Calculations on Ta3In (P4/mmm) with PBEsol yield a density of states N(E) averaged over approximately EF ± 0.2 eV of 0.555 states/eV per atom and a Fermi-surface average of vF of 3.610 10⁵ m/s.

Calculations on Pb3CdS2Se2 (R3m) (-1.5% uniaxial strain along [11-20]) with MS2 yield a theoretical electronic band gap of 0.63 eV.

With rSCAN, we obtain for CoNiTe4 (P21/c) (remark: doubtful: it includes the strain energy of another functional's geometry) an E_mix (ref. NiTe2 and CoTe2, both Pa-3) of -3.770 meV/atom.

With rev-vdW-DF2, we obtain for InGaSSe (Cm) a hole effective mass (harmonic mean over directions) of 0.358 m₀, a Voigt–Reuss–Hill shear modulus of 19.48 GPa, an aggregate Young's modulus Y (VRH) of 48.16 GPa and a Poisson's ratio (Hill) of 0.236.

With r2SCAN, we obtain for Pt5PdSi3 (Amm2) a formation energy per atom of -0.65 eV/atom.

Calculations on HfRuVN3 (Imm2) with r2SCAN (remark: doubtful: a missing or small moment may come from starting with too little spin, or none) yield a formation energy per atom of -0.92 eV/atom.

Calculations on Ca2AlNbO6 (Fm-3m) with PBEsol (remark: doubtful) yield a hole effective mass (harmonic mean over directions) of 1.130 m₀.

With r2SCAN, we obtain for Zr2GaS4 (P2/m) a density of states N(E) averaged over approximately EF ± 0.2 eV of 0.343 states/eV per atom.